Calculated properties

formula & symmetry & method & enthalpy of mixing ΔH_mix from the P42/mnm end members CdSe and CdS [meV per atom] \\
\hline
Cd2SeS & #65 & GAM & 5.330 \\
Cd4Se3S & #38 & MACE-MPA-0 (machine-learned potential) & 4.784 \\